Simulation summary

crystal; space group; theory; hyperbolic bandwidth [eV]; average interband contribution to Im(ε) in the 800–2500 nm range
Rh4MgCa2P3; P-4m2; r2SCAN meta-GGA; 0.00; 35
ScY3Ca4Se8; R-3m; r2SCAN meta-GGA; 0.04; 3.3
Sc3OS; Cmcm; r2SCAN meta-GGA; 0.00; 24
Cu2LaCaSi2; P-3m1; r2SCAN meta-GGA; 0.00; 29
SnRh6La2B; R-3m; r2SCAN meta-GGA; 0.00; 46
SrPd2Al10; Cmcm; r2SCAN meta-GGA; 0.00; 69
Pt3Sr2Ge; R-3m; r2SCAN meta-GGA; 0.00; 38
SnIn2Ag; P-3m1; r2SCAN meta-GGA; 0.00; 54
AlRbSi; P4/nmm; r2SCAN meta-GGA; 0.32; 3.2
AuPd3Sr2; R-3m; r2SCAN meta-GGA; 0.00; 26
Pd2SrSi2; P4/nmm; r2SCAN meta-GGA; 0.00; 37
SrPt2Ge2; P4/nmm; r2SCAN meta-GGA; 0.00; 36
ZnPtSc; Cmcm; r2SCAN meta-GGA; 0.00; 30
Zn6PtPd; Fmmm; r2SCAN meta-GGA; 0.00; 39
In4Au2Nd; Pnma; r2SCAN meta-GGA; 0.00; 44
W3NbTa4; Pmmm; r2SCAN meta-GGA; 0.00; 22